DFT results

Calculations on TaIr(101) (space group I4$_1$/amd, tetragonal) (d$_{slab}$ = 10.6 Å) with HSE06 yield a calculated E$_{gap}$ of 0.00 eV.
Calculations on Mg$_2$Au$_9$(001) (space group C2/m, monoclinic) (d$_{slab}$ = 18.7 Å) with WC yield a calculated E$_{gap}$ of 0.00 eV.
With HSE06+D3(BJ), we obtain for W$_3$S$_4$Se$_2$ (space group Amm2, orthorhombic) a calculated E$_{gap}$ of 1.47 eV.
Calculations on the (100) surface of Ca2LaIr (space group Pnma) (3.8 Å film) with HSEsol yield a calculated E$_{gap}$ of 0.00 eV.
With r2SCAN, we obtain for Hf$_6$NiSe$_2$(10$\bar{1}$0) (space group P$\bar{6}$2m, hexagonal) (d$_{slab}$ = 12.7 Å) a calculated E$_{gap}$ of 0.00 eV.
Calculations on Pt$_5$Al(100) (space group C2/m, monoclinic) (d$_{slab}$ = 17.2 Å) with HSE06 yield a calculated E$_{gap}$ of 0.00 eV.
Calculations on Y$_3$CoTe(010) (space group P2$_1$/m, monoclinic) (d$_{slab}$ = 11.6 Å) with HSE06 yield a calculated E$_{gap}$ of 0.00 eV.
Calculations on CaWO$_4$ (space group I4$_1$/a, tetragonal) with HSE06 yield a calculated E$_{gap}$ of 5.59 eV.